Crystal, Space group, Case, Method, Remark, Result
Ge-I, -, interstitial Cr atom, HSE, this charge state isn't settled, "shortest Cr–Ge bond length, q = +1 2.55 Å"
near-interface Si vacancy in Si3N4/Si(001), -, "Si side of interface 2, 1.1 Å in, 2×N + 2×Si bonding", HSE, one site in one model, total spin moment in charge state 0 0.00 μB; smallest N-Si spacing across the vacancy for defect charge 0 1.71 Å
a-InGaZnO4, -, "one H2 molecule, most favorable site in one cell, center to nearest glass atom 2.14 Å before insertion, shortest contact after insertion 1.84 Å for H–O", r2SCAN+rVV10, "not checked against measurements; a learned potential made the glass; for the intact gas, which may also react with the glass; the energy may include a settling of the glass", "insertion energy (from the gas phase, negative when bound) 0.30 eV; zero-point energy correction to the solution energy 0.16 eV"
a free-standing (110) film of 6 cation layers cut from tetragonal (P42/nmc) Hf0.5Zr0.5O2, -, "indexed on a 3.6 × 3.6 × 5.2 Å cell, Hf and Zr in alternate planes, at +1.5% biaxial strain, bare, held to its symmetry", r2SCAN+rVV10, not checked against measurements; keeps its phase only while its symmetry is held; the k-mesh can miss a band edge, average bulk-based EA of the two surfaces 3.26 eV
rutile SnO2, "P4_2/mnm, no. 136", "Zn-on-Sn substitution, direction-averaged, q = -2, n_def = 1e20 cm⁻³, carrier-phonon scattering not included", r2SCAN + T-matrix and Boltzmann transport, this method missed its lab check on dopants that give free carriers; the defect's scattering is probably a little low; the change in the bonds probably reaches beyond the atoms calculated, relative decrease in lattice thermal conductivity κL at room temperature 17 %; defect contribution to the thermal resistivity at room temperature 4.3 m K/kW
amorphous Al2O3 capped with amorphous HfO2, -, Hf atom (bonded to 1 H at 1.90 Å and 7 O at 2.00 to 2.73 Å; bonded to the added H; 1.1 Å into the amorphous HfO2 from the interface) at interstitial H (charge -1; 0.1 Å into the amorphous HfO2 from the interface) in a stack, PBEsol ΔSCF on HSE06 geometries, atoms' shifts narrowly missed their lab check; one small model of the interface; includes a wider rearrangement of the stack; the frozen core made Hf's shifts 21% too large in test molecules, "Hf 4f binding energy shift with respect to the same atom without the defect -0.58 eV; contribution of initial-state effects to the hafnium 4f XPS shift compared with the same atom without the defect -0.53 eV; screening part of the defect-induced Hf 4f core-level shift (same atom, with vs. without the defect) -0.05 eV"
MoOBr3(ads) on Mo(111), -, -, detailed balance with unit sticking on optB88-vdW//rev-vdW-DF2, "the same calculation in rev-vdW-DF2 missed its lab check on binding energies; some starts fell apart, so it may be short-lived", log10 k_des (s⁻¹) at 200 °C -40.2; log10 k_des (s⁻¹) at 300 °C -30.0; log10 k_des (s⁻¹) at 400 °C -22.8
isolated Ar⁰–Ga⁰ atom pair, -, "energies in the center-of-mass system, collision at zero impact parameter, lowest state found", scalar-relativistic r2SCAN, not checked against measurements, r_min at 1 eV 2.225 Å; r_min at 3 eV 1.907 Å; r_min at 10 eV 1.570 Å; r_min at 30 eV 1.282 Å; r_min at 100 eV 0.975 Å; r_min at 300 eV 0.722 Å